Relaxed structures from a DFT study of Zr on Y's site next to interstitial H in Y2O3 (Ia-3); on the Y site with 6 O at a mean 2.28 Å

They can include metastable forms, forms that only their symmetry keeps from distorting, and reference structures, such as a clean host or a free molecule. Many lattices were held, and may come from another functional. Learned potentials proposed many of the starting structures, and made any amorphous part.

A supercell with the defect (1 H, 96 O, 63 Y and 1 Zr atoms, charge -1, net moment 1 μB), relaxed in HSE06:
161
Lattice="0 -10.6089 -10.6089 -10.6089 10.6089 0 10.6089 0 -10.6089" pbc="T T T"
O 6.8 -6.681 -20.18
O 9.548 -9.121 -19.848
O 1.397 -1.026 -19.731
Y 7.608 -5.304 -18.567
Y -2.337 -0.053 -18.612
Y 5.306 -2.652 -18.215
Y -0.013 2.64 -18.22
O 9.231 -6.349 -17.406
O 3.928 -4.254 -17.405
O 1.38 1.041 -17.411
O 6.357 -6.794 -17.297
O 1.046 -3.814 -17.295
O -1.053 -1.497 -17.305
O 6.795 -3.926 -16.956
O 3.815 -1.378 -16.955
O -1.502 1.371 -16.971
Y 7.959 -7.613 -15.915
Y 5.302 -5.308 -15.918
Y 2.648 -3.002 -15.916
Y -2.655 -2.297 -15.902
Y -0.005 0 -15.924
Y 2.652 2.302 -15.915
O 3.819 -6.679 -14.864
O -1.482 -3.922 -14.866
O 9.122 -3.928 -14.871
O 1.496 -1.382 -14.868
O -3.815 1.386 -14.861
O 1.044 1.487 -14.557
O 4.257 -3.809 -14.535
O -4.264 -1.482 -14.516
O 6.339 -1.491 -14.536
O -1.05 3.818 -14.537
O 3.922 -9.558 -14.419
O 6.682 -6.34 -14.421
O 1.38 -4.259 -14.425
O -1.374 -1.041 -14.421
O 3.934 1.039 -14.432
Y 5.307 -7.956 -13.611
Y 0.012 -2.639 -13.596
Y -2.304 -5.298 -13.266
Y 2.997 -5.304 -13.265
Y 2.333 0.002 -13.254
Y 7.597 -0.002 -13.263
Y -2.313 5.323 -13.251
Y -2.986 0.005 -13.248
Y -0.001 -7.952 -12.911
Y -5.302 -2.655 -12.909
Y 5.292 -2.645 -12.912
Y 0 2.653 -12.925
O 1.378 -6.345 -12.098
O -3.923 -4.26 -12.091
O 6.671 -4.235 -12.092
O -6.681 -1.044 -12.101
O -1.361 1.055 -12.076
O 1.376 4.251 -12.077
O 4.254 -6.8 -11.993
O -1.039 -3.809 -11.986
O 1.083 -1.471 -11.976
O 3.999 -1.001 -12.015
O -4.264 1.486 -11.993
O 4.26 3.805 -11.973
O -1.077 6.829 -11.986
O 6.316 1.398 -11.93
O 1.51 1.393 -11.755
O 1.494 -9.222 -11.651
O -1.497 -6.682 -11.659
O 3.808 -3.922 -11.664
O 6.758 -1.352 -11.669
O -1.501 3.939 -11.66
O -3.812 -1.378 -11.647
Y 0.013 -10.601 -10.612
Y 2.649 -7.607 -10.607
Y -0.001 -5.307 -10.605
Y -2.64 -2.986 -10.603
Y -7.952 -2.294 -10.609
Y 2.648 -2.309 -10.605
Y -5.304 0.002 -10.609
Y -2.658 2.305 -10.614
Y 7.956 2.302 -10.624
Y -5.308 5.295 -10.609
Y -0.013 5.337 -10.618
Y 5.289 5.292 -10.609
Y -2.707 7.653 -10.551
Zr 5.418 -0.102 -10.502
Y 0.108 0.105 -10.503
Y 2.592 2.915 -10.531
O 4.026 1.315 -9.672
O 1.495 -3.954 -9.569
O -1.465 -1.366 -9.553
O -6.799 1.381 -9.568
O -3.826 3.914 -9.567
O 1.489 6.722 -9.571
O -1.427 9.23 -9.593
O 4.249 -1.426 -9.273
O 1.036 -6.806 -9.228
O -4.261 -3.813 -9.226
O -6.342 -1.489 -9.226
O 6.692 1.051 -9.167
O -1.135 1.507 -9.213
H 1.492 1.455 -9.163
O 0.998 3.94 -9.221
O -4.297 6.736 -9.222
O -1.386 -4.267 -9.123
O 1.394 -1.146 -9.092
O -3.949 1.033 -9.115
O 3.909 4.222 -9.103
O -6.691 4.251 -9.122
O -1.403 6.38 -9.112
Y -0.005 -2.665 -8.296
Y 5.323 2.649 -8.325
Y -5.305 2.651 -8.307
Y 0.007 7.965 -8.314
Y 2.31 -5.307 -7.952
Y -7.602 0.003 -7.957
Y -2.312 -0.002 -7.956
Y 2.933 0.097 -8.037
Y -2.996 5.293 -7.953
Y 2.293 5.315 -7.966
Y 0.09 2.581 -7.675
Y -5.268 8.024 -7.65
O -3.928 -1.048 -6.789
O -1.369 4.246 -6.803
O -6.675 6.36 -6.807
O 1.05 -3.825 -6.678
O -1.052 -1.502 -6.671
O 1.392 0.997 -6.667
O -6.347 1.49 -6.686
O 4.246 1.515 -6.711
O -4.259 3.812 -6.682
O -3.918 9.596 -6.732
O 3.813 -1.363 -6.383
O 1.508 3.913 -6.359
O -3.81 6.7 -6.355
O -1.48 1.367 -6.348
O -9.119 3.916 -6.349
Y -2.652 -2.309 -5.299
Y -5.3 0.004 -5.307
Y -0.009 -0.005 -5.279
Y 5.284 0.003 -5.311
Y 2.646 2.297 -5.291
Y -2.634 2.996 -5.317
Y -10.602 5.302 -5.299
Y -5.303 5.313 -5.308
Y -0.005 5.291 -5.326
Y -7.94 7.622 -5.322
O 1.494 -1.389 -4.244
O -3.811 1.381 -4.242
O -6.789 3.913 -4.249
O 1.039 1.488 -3.889
O -1.041 3.817 -3.926
O -6.346 6.792 -3.922
O -1.393 -1.063 -3.792
O -3.924 4.251 -3.804
O -9.225 6.339 -3.808
Y 0.001 -2.659 -2.991
Y -5.317 2.637 -2.966
Y 2.304 -0.001 -2.65
Y -7.611 5.284 -2.632
O -1.386 1.052 -1.498
O -9.557 9.125 -1.379
O -6.794 6.683 -1.038
